Calculated properties

When an O vacancy holding one H in amorphous In-Ti oxide (In:Ti = 5:1) (charge 0, with H bonded to Ti at 1.85 Å, Ti at 1.96 Å, and 2.31 Å from the nearest O) is calculated with r²SCAN (remark: a learned potential made the glass), the Bader charge of H is -0.58 e.

When H at a vacancy trap on the N sublattice of Ta₅N₆ (space group P6₃/mcm) (H adjacent to 4 Ta) is calculated with r²SCAN (remark: the real crystal is probably full of vacancies, unlike this ideal one), the Bader charge of H is -0.46 e and the Bader volume of H is 5.5 Å³.

We ran r²SCAN on an O vacancy holding one H in amorphous Sn-Zn oxide (Sn:Zn = 2:1) (charge 0, with H bonded to Sn at 1.78 Å, Sn at 2.30 Å, and 2.62 Å from the nearest O) (remark: a learned potential made the glass) and found that its Bader charge of H is -0.42 e.

When an H-occupied O vacancy in amorphous In-Sb oxide with In:Sb = 5:1 (charge state 0, H bonded to two In atoms (1.97 and 2.02 Å), closest O 2.54 Å away from H) is calculated with r²SCAN (remark: a learned potential made the glass), the Bader charge of H is -0.48 e.